Relaxed structures from a DFT study of an As vacancy near the interface of pseudomorphic In0.5Al0.5As on In0.5Ga0.5As(001)

They can include metastable forms and reference structures, such as a clean host or a free molecule. Learned potentials proposed many of the starting structures, and made any amorphous part.

A periodic cell (Al24As95Ga24In48, charge -1), relaxed in r2SCAN:
191
Lattice="11.8138 0 0 0 11.8138 0 0 0 35.1779" pbc="T T T"
As 4.301 1.47 0.696
As 10.208 1.47 0.698
As 1.594 4.444 0.696
As 7.502 4.443 0.697
As 4.3 7.378 0.699
As 10.208 7.377 0.696
As 1.595 10.35 0.697
As 7.501 10.35 0.696
In 5.903 0.008 2.18
In 11.81 0.008 2.18
Ga 2.949 2.964 2.164
Ga 8.856 2.963 2.167
In 5.903 5.915 2.179
In 11.81 5.917 2.181
Ga 2.949 8.871 2.169
Ga 8.856 8.869 2.165
As 1.585 1.503 3.636
As 7.491 1.501 3.641
As 4.304 4.439 3.639
As 10.21 4.44 3.641
As 1.583 7.409 3.643
As 7.492 7.407 3.638
As 4.302 10.348 3.643
As 10.21 10.345 3.64
Ga 2.942 0.027 5.106
Ga 8.852 0.02 5.106
In 5.899 2.976 5.128
In 11.807 2.975 5.125
Ga 2.947 5.929 5.106
Ga 8.851 5.929 5.106
In 5.901 8.881 5.123
In 11.807 8.886 5.131
As 4.298 1.499 6.583
As 10.208 1.495 6.579
As 1.582 4.468 6.58
As 7.487 4.47 6.583
As 4.301 7.404 6.58
As 10.204 7.403 6.582
As 1.577 10.389 6.584
As 7.488 10.373 6.58
Ga 8.851 2.985 8.045
Ga 2.945 8.904 8.039
In 5.893 0.03 8.067
In 11.795 0.042 8.084
Ga 2.94 2.99 8.053
In 5.895 5.942 8.075
In 11.803 5.941 8.068
Ga 8.846 8.893 8.052
As 1.577 1.535 9.535
As 7.486 1.521 9.514
As 4.289 4.469 9.529
As 10.206 4.457 9.519
As 7.481 7.437 9.531
As 1.574 7.453 9.505
As 4.302 10.363 9.525
As 10.193 10.367 9.53
Ga 2.935 0.035 10.991
Ga 8.824 0.037 11.003
In 5.89 2.986 10.997
In 11.805 3.018 11.031
Ga 8.852 5.95 10.985
Ga 2.93 5.986 10.98
In 5.897 8.911 11.036
In 11.805 8.915 11.014
As 10.212 1.495 12.449
As 7.479 4.483 12.441
As 4.295 1.508 12.451
As 1.563 4.563 12.462
As 4.275 7.446 12.484
As 10.205 7.429 12.458
As 1.583 10.389 12.475
As 7.467 10.402 12.512
Ga 2.926 3.036 13.86
Ga 8.842 2.985 13.885
In 5.889 5.963 13.924
Ga 8.877 8.915 13.948
In 5.804 0.016 14.011
In 11.8 0.042 13.97
In 11.809 6.039 14.006
Ga 2.929 8.928 13.997
As 1.59 1.602 15.324
As 10.18 4.484 15.345
As 7.498 1.505 15.353
As 4.302 4.46 15.361
As 7.47 7.449 15.386
As 1.537 7.542 15.536
As 10.295 10.303 15.453
As 4.146 10.446 15.537
Ga 8.899 0.029 16.791
In 5.928 2.993 16.822
In 11.758 2.992 16.799
Ga 2.901 5.908 16.814
Ga 8.835 5.938 16.824
In 5.874 8.96 16.836
Ga 2.672 0.168 17.085
In 0.1 9.07 17.274
As 10.343 1.362 18.284
As 4.367 1.541 18.288
As 1.601 4.405 18.293
As 7.567 4.395 18.286
As 4.341 7.342 18.265
As 10.19 7.357 18.297
As 7.552 10.346 18.282
In 0.584 11.466 18.952
In 5.934 0.005 19.7
Al 8.936 2.855 19.723
In 11.777 5.851 19.723
Al 2.982 2.924 19.765
In 5.962 5.853 19.766
Al 8.924 8.878 19.779
Al 3.13 8.531 19.991
As 1.584 1.283 21.008
As 10.403 10.444 20.995
As 7.538 1.436 21.207
As 4.324 4.407 21.229
As 10.228 4.351 21.216
As 7.538 7.373 21.209
As 4.315 10.302 21.168
As 1.533 7.286 21.295
In 0.035 2.776 22.556
In 11.742 8.922 22.625
Al 8.96 11.729 22.561
Al 2.924 11.78 22.61
In 5.932 2.907 22.667
Al 2.96 5.828 22.71
Al 8.877 5.863 22.654
In 5.923 8.808 22.681
As 4.309 1.411 24.101
As 10.222 1.408 24.109
As 1.584 4.31 24.093
As 7.522 4.402 24.134
As 4.305 7.339 24.146
As 10.23 7.347 24.112
As 1.609 10.304 24.117
As 7.55 10.317 24.088
Al 2.965 2.89 25.573
Al 8.884 2.909 25.565
In 0.014 5.844 25.556
In 5.92 5.868 25.608
Al 2.953 8.833 25.585
Al 8.867 8.818 25.566
In 0.013 11.775 25.592
In 5.932 11.77 25.569
As 7.519 1.452 27.047
As 1.601 7.343 27.042
As 1.61 1.445 27.067
As 4.304 4.379 27.053
As 10.22 4.389 27.051
As 7.517 7.366 27.064
As 4.318 10.302 27.053
As 10.214 10.292 27.053
In 0.009 2.927 28.532
In 5.917 2.92 28.528
Al 2.958 5.874 28.509
Al 8.87 5.877 28.511
In 0.003 8.819 28.523
In 5.912 8.835 28.537
Al 2.966 11.782 28.517
Al 8.867 11.784 28.509
As 4.308 1.445 29.998
As 10.213 1.445 29.992
As 1.605 4.418 29.997
As 7.512 4.416 29.992
As 4.303 7.349 29.992
As 10.212 7.35 29.998
As 1.603 10.315 29.988
As 7.513 10.327 29.997
Al 2.958 2.937 31.455
Al 8.864 2.936 31.452
In 0.005 5.889 31.477
In 5.911 5.888 31.472
Al 2.955 8.841 31.453
Al 8.864 8.844 31.455
In 0.005 11.793 31.468
In 5.912 11.797 31.478
As 1.6 1.474 32.933
As 7.509 1.478 32.937
As 4.303 4.412 32.937
As 10.209 4.41 32.936
As 1.6 7.383 32.937
As 7.506 7.383 32.935
As 4.301 10.316 32.935
As 10.21 10.319 32.936
In 0 2.947 34.418
In 5.908 2.949 34.419
Al 2.954 5.904 34.398
Al 8.86 5.903 34.396
In 0 8.857 34.419
In 5.906 8.855 34.419
Al 2.953 11.809 34.395
Al 8.861 11.81 34.397

A periodic cell (Al24As95Ga24In48, charge -1), relaxed in r2SCAN:
191
Lattice="11.8138 0 0 0 11.8138 0 0 0 35.1779" pbc="T T T"
As 4.295 1.461 0.701
As 10.203 1.462 0.703
As 1.588 4.435 0.702
As 7.496 4.435 0.703
As 4.295 7.369 0.703
As 10.203 7.369 0.701
As 1.589 10.341 0.703
As 7.496 10.341 0.702
Ga 2.943 2.948 2.174
Ga 8.85 2.949 2.174
In 5.897 5.902 2.187
In 11.803 5.904 2.188
Ga 2.942 8.856 2.175
Ga 8.851 8.855 2.174
In 5.896 11.81 2.187
In 11.804 11.809 2.188
As 7.489 1.481 3.65
As 4.303 4.418 3.649
As 10.209 4.419 3.649
As 7.492 7.386 3.649
As 4.303 10.325 3.65
As 10.21 10.326 3.649
As 1.585 1.478 3.651
As 1.582 7.389 3.653
In 5.897 2.951 5.14
In 11.805 2.951 5.135
Ga 2.944 5.902 5.116
Ga 8.85 5.902 5.12
In 5.899 8.856 5.135
In 11.805 8.863 5.143
Ga 2.945 11.807 5.122
Ga 8.852 11.811 5.116
As 4.304 1.463 6.597
As 10.21 1.466 6.592
As 1.586 4.435 6.592
As 7.49 4.437 6.6
As 4.306 7.369 6.592
As 10.21 7.371 6.594
As 1.587 10.345 6.606
As 7.493 10.342 6.591
In 11.81 0.014 8.091
Ga 2.941 2.948 8.066
Ga 8.853 2.95 8.066
In 5.895 5.905 8.092
In 11.809 5.907 8.083
Ga 2.948 8.848 8.069
Ga 8.852 8.859 8.063
In 5.901 11.808 8.084
As 7.498 1.477 9.541
As 4.298 4.415 9.543
As 10.218 4.419 9.537
As 1.596 7.373 9.549
As 7.488 7.398 9.543
As 4.302 10.326 9.537
As 10.223 10.322 9.53
As 1.579 1.506 9.558
In 5.891 2.941 11.024
Ga 2.937 5.874 11.042
Ga 8.861 5.91 10.996
In 0.016 8.869 11.023
In 5.888 8.861 11.041
Ga 2.936 11.807 11.009
Ga 8.871 11.806 11.004
In 0.002 2.994 11.069
As 4.282 1.468 12.477
As 10.241 1.453 12.48
As 7.497 4.436 12.452
As 4.278 7.373 12.49
As 10.239 7.372 12.461
As 7.507 10.345 12.473
As 1.59 10.351 12.493
As 1.582 4.449 12.584
In 5.892 0.003 13.939
Ga 8.874 2.958 13.905
In 5.889 5.891 13.936
Ga 8.893 8.857 13.921
In 0.037 0.031 14.019
Ga 2.904 2.852 14.042
Ga 2.938 8.863 13.987
In 0.016 6.013 14.06
As 7.554 7.339 15.348
As 7.477 1.517 15.357
As 4.266 4.439 15.393
As 10.257 4.39 15.389
As 4.347 10.305 15.398
As 10.228 10.326 15.411
As 1.708 1.273 15.6
As 1.509 7.593 15.59
Ga 8.839 0.024 16.792
In 0.049 2.878 16.829
In 5.886 2.972 16.846
Ga 8.894 5.874 16.831
Ga 2.908 5.951 16.839
In 5.98 8.828 16.787
In 11.806 9.22 17.266
Ga 3.08 11.305 17.359
As 10.224 1.431 18.284
As 4.349 1.459 18.302
As 1.591 4.429 18.297
As 7.508 4.429 18.292
As 4.331 7.406 18.25
As 10.195 7.376 18.293
As 7.508 10.345 18.291
Al 3.041 9.162 19.445
In 11.797 11.383 19.378
Al 2.93 2.884 19.714
Al 8.896 2.951 19.737
In 5.973 0.059 19.777
In 5.873 5.888 19.755
In 0.026 5.956 19.75
Al 8.824 8.821 19.754
As 1.507 1.266 20.987
As 1.681 7.566 21.029
As 7.552 1.524 21.247
As 4.253 4.4 21.187
As 10.244 4.43 21.195
As 7.474 7.353 21.222
As 10.18 10.307 21.199
As 4.337 10.364 21.179
In 0.013 2.829 22.544
Al 2.922 5.975 22.554
In 0.013 8.846 22.613
Al 2.914 11.807 22.586
In 5.883 2.967 22.67
Al 8.865 5.886 22.655
In 5.88 8.841 22.665
Al 8.874 11.808 22.661
As 1.583 4.415 24.007
As 4.266 1.457 24.091
As 10.224 1.459 24.13
As 7.5 4.433 24.136
As 4.268 7.365 24.117
As 10.222 7.371 24.107
As 1.594 10.337 24.107
As 7.492 10.338 24.118
Al 2.932 2.969 25.527
In 11.809 5.856 25.544
Al 8.856 2.941 25.576
In 5.888 5.907 25.59
Al 2.929 8.856 25.57
Al 8.857 8.852 25.563
In 0.005 11.799 25.596
In 5.875 11.807 25.576
As 1.6 1.497 27.042
As 7.49 1.472 27.045
As 4.282 4.413 27.042
As 1.58 7.361 27.032
As 7.499 7.391 27.05
As 10.204 4.412 27.054
As 4.285 10.32 27.055
As 10.202 10.319 27.054
Al 2.941 0.003 28.505
In 5.89 2.945 28.521
In 11.805 2.944 28.531
Al 2.937 5.898 28.504
Al 8.849 5.901 28.506
In 11.802 8.836 28.52
In 5.896 8.857 28.53
Al 8.845 11.804 28.506
As 4.292 1.462 29.996
As 10.196 1.459 29.991
As 1.591 4.433 29.996
As 7.495 4.432 29.988
As 4.29 7.366 29.989
As 10.197 7.365 29.996
As 1.588 10.337 29.982
As 7.498 10.341 29.997
Al 2.941 8.856 31.448
Al 2.941 2.948 31.456
Al 8.847 2.947 31.451
In 5.894 5.9 31.471
In 11.802 5.9 31.476
Al 8.848 8.853 31.456
In 5.895 11.809 31.476
In 11.801 11.802 31.469
As 1.588 1.477 32.935
As 7.498 1.481 32.938
As 4.293 4.415 32.939
As 10.198 4.413 32.937
As 1.591 7.389 32.936
As 7.495 7.386 32.937
As 4.292 10.321 32.936
As 10.2 10.321 32.938
In 5.896 2.948 34.423
In 11.802 2.947 34.421
Al 2.942 5.903 34.4
Al 8.848 5.901 34.4
In 5.894 8.855 34.422
In 11.803 8.855 34.422
Al 2.941 11.808 34.399
Al 8.849 11.809 34.401

A periodic cell (Al24As95Ga24In48, net moment 1 μB), relaxed in r2SCAN:
191
Lattice="11.8138 0 0 0 11.8138 0 0 0 35.1779" pbc="T T T"
As 4.3 1.467 0.699
As 10.207 1.467 0.699
As 1.593 4.438 0.698
As 7.5 4.438 0.699
As 4.299 7.374 0.699
As 10.206 7.374 0.699
As 1.593 10.345 0.698
As 7.5 10.345 0.698
In 5.902 0.004 2.174
In 11.809 0.004 2.174
Ga 2.948 2.959 2.162
Ga 8.855 2.958 2.163
In 5.902 5.91 2.174
In 11.809 5.911 2.175
Ga 2.947 8.866 2.163
Ga 8.854 8.865 2.162
As 1.584 1.494 3.634
As 7.49 1.494 3.637
As 4.302 4.436 3.636
As 10.209 4.435 3.638
As 1.582 7.403 3.639
As 7.49 7.401 3.636
As 4.301 10.343 3.637
As 10.208 10.342 3.636
Ga 2.943 0.019 5.096
Ga 8.852 0.016 5.096
In 5.898 2.97 5.113
In 11.806 2.968 5.112
Ga 2.945 5.925 5.096
Ga 8.85 5.924 5.096
In 5.897 8.875 5.111
In 11.803 8.879 5.115
As 4.297 1.494 6.574
As 10.207 1.491 6.573
As 1.581 4.46 6.57
As 7.487 4.462 6.574
As 4.298 7.4 6.574
As 10.203 7.4 6.574
As 1.576 10.376 6.574
As 7.487 10.365 6.57
In 5.895 0.026 8.044
Ga 2.941 2.985 8.034
Ga 8.851 2.982 8.029
In 11.802 5.933 8.046
Ga 2.937 8.893 8.026
Ga 8.843 8.887 8.034
In 11.803 0.036 8.062
In 5.896 5.937 8.053
As 1.575 1.537 9.523
As 7.486 1.517 9.5
As 4.294 4.461 9.513
As 10.204 4.457 9.509
As 1.576 7.428 9.502
As 7.483 7.426 9.519
As 4.291 10.367 9.503
As 10.201 10.36 9.509
Ga 2.939 0.044 10.963
Ga 8.845 0.04 10.961
In 5.901 2.994 10.977
In 11.804 3.02 11.01
Ga 8.851 5.942 10.973
Ga 2.937 5.959 10.965
In 5.876 8.899 10.987
In 11.788 8.884 10.987
As 4.296 1.522 12.439
As 10.206 1.51 12.435
As 7.487 4.478 12.443
As 1.577 10.38 12.427
As 7.484 10.377 12.433
As 1.554 4.553 12.471
As 4.285 7.419 12.46
As 10.202 7.407 12.462
In 5.92 0.06 13.9
Ga 8.855 2.998 13.896
Ga 2.949 3.061 13.856
In 5.896 5.95 13.922
Ga 2.886 8.886 13.907
Ga 8.838 8.892 13.911
In 11.769 11.81 13.9
In 11.805 6.03 14.028
As 1.536 1.587 15.292
As 7.499 1.533 15.374
As 10.22 4.44 15.387
As 4.281 4.494 15.386
As 7.48 7.421 15.392
As 4.32 10.33 15.36
As 10.199 10.344 15.379
As 1.532 7.578 15.526
Ga 3.224 0.348 16.488
Ga 8.897 0.057 16.819
In 5.921 3.029 16.829
Ga 8.867 5.932 16.836
Ga 2.913 5.986 16.849
In 11.76 2.95 16.916
In 5.904 8.878 16.912
In 0.041 9.201 17.128
As 4.345 1.477 18.301
As 1.597 4.446 18.296
As 7.535 4.432 18.32
As 10.248 7.4 18.278
As 7.558 10.344 18.292
As 10.366 1.292 18.376
As 4.231 7.459 18.356
In 0.381 11.165 19.418
Al 2.905 2.911 19.743
Al 8.93 2.862 19.722
In 5.872 5.901 19.772
In 11.793 5.899 19.769
Al 8.883 8.817 19.767
In 5.939 11.756 19.764
Al 2.855 8.913 19.899
As 1.565 1.276 21.037
As 10.299 10.297 21.143
As 7.527 1.453 21.203
As 4.297 4.362 21.202
As 10.226 4.362 21.206
As 7.514 7.345 21.219
As 1.58 7.328 21.282
As 4.348 10.308 21.261
In 0.032 2.807 22.578
Al 2.953 11.802 22.647
Al 8.924 11.769 22.614
In 5.919 2.912 22.685
Al 2.958 5.83 22.688
Al 8.868 5.847 22.664
In 5.942 8.807 22.721
In 11.781 8.822 22.718
As 4.311 1.429 24.137
As 10.233 1.42 24.122
As 1.594 4.325 24.1
As 7.514 4.397 24.145
As 4.307 7.323 24.144
As 1.614 10.313 24.131
As 7.565 10.316 24.123
As 10.205 7.31 24.158
Al 2.96 2.904 25.598
Al 8.877 2.908 25.583
In 0.016 5.826 25.591
In 5.914 5.868 25.627
Al 2.957 8.824 25.589
Al 8.873 8.818 25.604
In 0.014 11.771 25.614
In 5.93 11.768 25.596
As 1.607 1.448 27.078
As 7.519 1.449 27.063
As 4.304 4.381 27.073
As 10.216 4.376 27.071
As 1.603 7.342 27.051
As 7.512 7.362 27.079
As 4.317 10.292 27.061
As 10.222 10.291 27.076
In 5.915 2.918 28.545
Al 2.956 5.876 28.524
Al 8.868 5.873 28.525
In 0.011 8.816 28.542
Al 2.965 11.778 28.524
Al 8.867 11.781 28.526
In 0.006 2.918 28.555
In 5.91 8.831 28.555
As 4.307 1.44 30.005
As 10.21 1.439 30.009
As 1.604 4.417 30.007
As 7.511 4.413 30.003
As 4.301 7.347 30.006
As 10.212 7.346 30.006
As 1.608 10.315 29.999
As 7.511 10.324 30.007
Al 2.957 2.933 31.461
Al 8.862 2.933 31.464
In 0.003 5.886 31.486
In 5.909 5.885 31.482
Al 2.955 8.839 31.464
Al 8.864 8.84 31.462
In 0.006 11.787 31.479
In 5.91 11.793 31.486
As 1.599 1.47 32.939
As 7.506 1.473 32.944
As 4.301 4.407 32.942
As 10.208 4.407 32.943
As 1.599 7.379 32.944
As 7.506 7.379 32.94
As 4.301 10.314 32.943
As 10.209 10.314 32.942
In 0 2.943 34.419
In 5.906 2.945 34.421
Al 2.952 5.899 34.4
Al 8.858 5.899 34.4
In 5.906 8.851 34.42
In 11.812 8.851 34.421
Al 2.952 11.806 34.399
Al 8.86 11.806 34.399

A periodic cell (Al24As95Ga24In48, net moment 1 μB), relaxed in r2SCAN:
191
Lattice="11.8138 0 0 0 11.8138 0 0 0 35.1779" pbc="T T T"
As 4.3 1.47 0.697
As 10.207 1.47 0.699
As 1.594 4.443 0.699
As 7.502 4.442 0.699
As 4.3 7.377 0.7
As 10.208 7.377 0.698
As 1.595 10.349 0.699
As 7.502 10.349 0.699
In 5.905 0.01 2.178
In 11.812 0.009 2.178
Ga 2.951 2.963 2.164
Ga 8.857 2.963 2.166
In 5.905 5.916 2.178
In 11.812 5.918 2.18
Ga 2.95 8.87 2.167
Ga 8.858 8.869 2.165
As 1.587 1.501 3.636
As 7.494 1.5 3.64
As 4.306 4.439 3.639
As 10.212 4.44 3.638
As 1.587 7.409 3.643
As 7.495 7.406 3.637
As 4.306 10.348 3.639
As 10.214 10.346 3.639
Ga 2.949 0.025 5.099
Ga 8.857 0.022 5.101
In 5.904 2.977 5.122
In 11.811 2.976 5.116
Ga 2.951 5.93 5.101
Ga 8.856 5.929 5.1
In 5.905 8.882 5.115
In 11.812 8.889 5.126
As 4.302 1.499 6.578
As 10.213 1.499 6.575
As 1.587 4.466 6.575
As 7.494 4.47 6.58
As 4.308 7.405 6.576
As 10.21 7.405 6.576
As 1.588 10.386 6.583
As 7.494 10.372 6.575
Ga 2.946 2.99 8.041
Ga 8.858 2.988 8.037
Ga 2.954 8.901 8.035
Ga 8.854 8.894 8.04
In 5.901 0.031 8.053
In 11.81 0.049 8.069
In 5.903 5.945 8.063
In 11.81 5.942 8.053
As 1.581 1.544 9.534
As 7.494 1.52 9.506
As 4.298 4.467 9.517
As 10.213 4.464 9.514
As 1.586 7.442 9.501
As 7.492 7.436 9.525
As 4.311 10.368 9.521
As 10.212 10.367 9.512
Ga 2.943 0.042 10.974
Ga 8.851 0.041 10.97
In 0.001 3.035 11.025
In 5.901 2.992 10.98
Ga 2.942 5.971 10.968
Ga 8.861 5.952 10.977
In 0 8.909 10.992
In 5.907 8.911 11.018
As 4.299 1.52 12.439
As 10.213 1.513 12.435
As 7.49 4.483 12.437
As 1.57 4.57 12.482
As 4.291 7.428 12.463
As 10.223 7.427 12.455
As 1.592 10.386 12.454
As 7.512 10.392 12.475
In 5.879 0.044 13.927
In 11.797 0.042 13.918
Ga 2.939 3.037 13.866
Ga 8.856 3.001 13.884
In 5.901 5.955 13.916
Ga 2.939 8.907 13.941
Ga 8.891 8.905 13.934
In 0.007 6.06 14.025
As 1.585 1.567 15.316
As 7.492 1.532 15.35
As 4.293 4.479 15.369
As 10.215 4.473 15.36
As 7.5 7.429 15.375
As 10.277 10.348 15.427
As 4.275 10.383 15.406
As 1.55 7.598 15.553
Ga 8.875 0.049 16.78
Ga 2.845 0.061 16.837
In 5.898 2.992 16.826
In 11.786 2.971 16.817
Ga 2.899 5.935 16.821
Ga 8.878 5.952 16.823
In 5.92 8.93 16.833
In 0.126 9.231 17.222
As 10.282 1.408 18.288
As 4.319 1.474 18.265
As 1.598 4.42 18.291
As 7.554 4.418 18.275
As 4.346 7.36 18.269
As 10.254 7.425 18.271
As 7.554 10.352 18.284
In 0.183 11.411 19.31
Al 2.946 2.896 19.728
Al 8.897 2.895 19.731
In 11.773 5.87 19.718
In 5.927 11.809 19.704
In 5.936 5.837 19.77
Al 8.879 8.83 19.758
Al 3.189 8.527 20.035
As 1.559 1.27 21.012
As 10.282 10.335 21.128
As 7.516 1.451 21.204
As 4.296 4.369 21.208
As 10.222 4.37 21.209
As 7.515 7.351 21.214
As 4.331 10.311 21.198
As 1.545 7.29 21.285
In 0.017 2.792 22.564
Al 2.914 11.77 22.627
Al 8.902 11.77 22.615
In 5.911 2.909 22.683
Al 2.955 5.812 22.704
Al 8.868 5.858 22.665
In 5.927 8.802 22.708
In 11.774 8.868 22.694
As 4.29 1.409 24.106
As 10.219 1.418 24.121
As 1.576 4.31 24.094
As 7.51 4.4 24.139
As 4.299 7.323 24.143
As 10.213 7.329 24.137
As 1.605 10.308 24.139
As 7.535 10.318 24.116
Al 2.953 2.89 25.584
Al 8.87 2.912 25.581
In 0.007 5.83 25.581
In 5.913 5.865 25.625
Al 2.952 8.819 25.596
Al 8.862 8.819 25.59
In 0.001 11.777 25.617
In 5.908 11.771 25.593
As 1.595 7.337 27.048
As 1.602 1.447 27.076
As 7.507 1.45 27.053
As 4.296 4.374 27.059
As 10.211 4.38 27.065
As 7.509 7.364 27.072
As 4.307 10.291 27.063
As 10.209 10.29 27.067
In 5.909 2.919 28.543
Al 2.953 5.87 28.518
Al 8.864 5.876 28.523
In 0.001 8.816 28.538
Al 2.957 11.779 28.526
Al 8.858 11.784 28.52
In 0.002 2.924 28.552
In 5.907 8.832 28.554
As 4.302 1.44 30.003
As 10.205 1.44 30.001
As 1.601 4.418 30.004
As 7.506 4.416 29.998
As 4.298 7.345 29.999
As 10.208 7.347 30.004
As 1.599 10.314 29.996
As 7.507 10.327 30.005
Al 2.954 2.935 31.462
Al 8.859 2.935 31.46
In 0.001 5.889 31.487
In 5.907 5.888 31.483
Al 2.953 8.838 31.461
Al 8.861 8.843 31.462
In 0.001 11.791 31.479
In 5.908 11.797 31.488
As 1.597 1.473 32.937
As 7.505 1.477 32.942
As 4.3 4.409 32.94
As 10.206 4.408 32.94
As 1.598 7.382 32.942
As 7.504 7.382 32.939
As 4.299 10.314 32.939
As 10.207 10.316 32.94
In -0.001 2.948 34.422
In 5.906 2.95 34.423
Al 2.952 5.902 34.401
Al 8.859 5.902 34.4
In 0 8.856 34.423
In 5.906 8.856 34.423
Al 2.952 11.808 34.399
Al 8.86 11.809 34.4

A periodic cell (Al24As95Ga24In48, charge +1), relaxed in r2SCAN:
191
Lattice="11.8138 0 0 0 11.8138 0 0 0 35.1779" pbc="T T T"
As 4.298 1.467 0.699
As 10.206 1.468 0.701
As 1.592 4.438 0.701
As 7.5 4.439 0.7
As 4.299 7.375 0.701
As 10.206 7.374 0.7
As 1.593 10.345 0.7
As 7.5 10.345 0.701
In 5.904 0.007 2.175
In 11.811 0.006 2.174
Ga 2.95 2.96 2.162
Ga 8.856 2.96 2.163
In 5.904 5.913 2.174
In 11.811 5.915 2.176
Ga 2.949 8.867 2.164
Ga 8.857 8.867 2.163
As 1.588 1.495 3.636
As 7.494 1.497 3.639
As 4.306 4.438 3.637
As 10.212 4.438 3.638
As 1.586 7.406 3.641
As 7.495 7.402 3.636
As 4.304 10.346 3.638
As 10.214 10.344 3.638
Ga 2.95 0.023 5.095
Ga 8.858 0.02 5.093
In 5.905 2.975 5.112
In 11.812 2.973 5.107
Ga 2.951 5.928 5.093
Ga 8.857 5.927 5.095
In 5.905 8.88 5.106
In 11.811 8.885 5.117
As 4.304 1.499 6.575
As 10.214 1.498 6.571
As 1.589 4.463 6.57
As 7.495 4.465 6.577
As 4.308 7.405 6.572
As 10.21 7.404 6.575
As 1.588 10.38 6.58
As 7.495 10.368 6.57
In 5.906 0.031 8.038
Ga 2.949 2.99 8.029
Ga 8.862 2.988 8.028
In 5.906 5.945 8.048
In 11.811 5.937 8.04
Ga 2.954 8.897 8.024
Ga 8.853 8.893 8.03
In 11.811 0.046 8.054
As 1.583 1.543 9.523
As 7.499 1.517 9.501
As 4.303 4.469 9.511
As 10.216 4.464 9.512
As 1.589 7.433 9.496
As 7.495 7.432 9.521
As 4.314 10.369 9.51
As 10.212 10.369 9.507
Ga 2.949 0.046 10.949
Ga 8.861 0.046 10.959
In 0.004 3.03 11.008
In 5.913 3.001 10.961
Ga 2.95 5.969 10.956
Ga 8.865 5.952 10.968
In 5.904 8.908 10.996
In 11.807 8.896 10.97
As 4.305 1.526 12.422
As 10.22 1.516 12.438
As 7.498 4.484 12.434
As 1.591 10.384 12.426
As 1.567 4.571 12.473
As 4.294 7.431 12.46
As 10.223 7.425 12.456
As 7.523 10.379 12.457
Ga 2.963 3.065 13.831
In 5.921 0.062 13.875
Ga 8.865 3.008 13.88
In 5.909 5.958 13.903
Ga 2.897 8.891 13.905
Ga 8.892 8.901 13.932
In 11.781 11.81 13.89
In 0.009 6.059 14.021
As 7.498 1.537 15.347
As 1.55 1.594 15.273
As 4.295 4.49 15.364
As 10.228 4.466 15.367
As 7.501 7.427 15.376
As 4.326 10.339 15.359
As 10.272 10.341 15.436
As 1.541 7.607 15.555
Ga 3.232 0.362 16.473
Ga 8.878 0.056 16.776
In 5.932 3.033 16.811
Ga 2.901 5.95 16.812
Ga 8.893 5.961 16.82
In 11.781 2.982 16.863
In 5.948 8.91 16.875
In 0.128 9.247 17.238
As 10.267 1.406 18.301
As 4.351 1.489 18.29
As 1.6 4.44 18.292
As 7.56 4.438 18.291
As 4.334 7.364 18.277
As 10.267 7.432 18.282
As 7.575 10.353 18.291
In 0.112 11.41 19.398
Al 2.908 2.906 19.734
Al 8.887 2.898 19.744
In 11.769 5.872 19.742
In 5.945 11.768 19.734
In 5.92 5.84 19.785
Al 8.871 8.811 19.773
Al 3.171 8.53 20.045
As 1.547 1.271 21.021
As 7.502 1.457 21.209
As 4.286 4.353 21.207
As 10.214 4.367 21.217
As 7.501 7.346 21.225
As 4.318 10.308 21.209
As 10.251 10.305 21.167
As 1.539 7.289 21.299
In 0.009 2.797 22.587
Al 2.908 11.774 22.642
Al 8.883 11.775 22.636
In 5.9 2.908 22.705
Al 2.949 5.803 22.713
Al 8.859 5.855 22.677
In 5.919 8.799 22.729
In 11.773 8.856 22.729
As 4.281 1.406 24.118
As 10.212 1.415 24.128
As 1.57 4.31 24.105
As 7.502 4.399 24.146
As 4.291 7.315 24.148
As 1.601 10.311 24.149
As 7.525 10.318 24.127
As 10.203 7.319 24.15
Al 2.945 2.888 25.598
Al 8.862 2.91 25.592
In 0 5.827 25.601
In 5.906 5.863 25.642
Al 2.947 8.815 25.605
Al 8.855 8.817 25.603
In 5.899 11.769 25.614
In 11.807 11.775 25.634
As 1.594 1.446 27.084
As 7.501 1.45 27.061
As 4.29 4.37 27.066
As 10.204 4.374 27.073
As 1.59 7.337 27.055
As 7.502 7.363 27.08
As 4.3 10.284 27.071
As 10.203 10.285 27.074
Al 2.947 5.868 28.527
Al 8.858 5.874 28.531
Al 2.951 11.775 28.535
Al 8.852 11.781 28.529
In 5.903 2.917 28.555
In 11.809 2.921 28.566
In 5.902 8.829 28.567
In 11.81 8.814 28.55
As 4.297 1.436 30.008
As 10.199 1.436 30.007
As 1.596 4.416 30.01
As 7.502 4.414 30.004
As 4.292 7.34 30.005
As 10.203 7.343 30.009
As 1.594 10.312 30.002
As 7.503 10.325 30.01
Al 2.95 2.932 31.467
Al 8.855 2.933 31.466
In 5.903 5.885 31.49
In 11.811 5.886 31.494
Al 2.948 8.836 31.466
Al 8.857 8.84 31.467
In 5.904 11.794 31.495
In 11.81 11.788 31.486
As 1.594 1.47 32.94
As 7.502 1.474 32.945
As 4.296 4.405 32.944
As 10.203 4.405 32.944
As 1.595 7.379 32.946
As 7.501 7.379 32.942
As 4.295 10.311 32.943
As 10.204 10.312 32.944
In 5.904 2.947 34.425
In 11.811 2.945 34.423
Al 2.95 5.899 34.403
Al 8.856 5.9 34.402
In 5.903 8.853 34.424
In 11.811 8.853 34.425
Al 2.949 11.806 34.401
Al 8.857 11.807 34.403
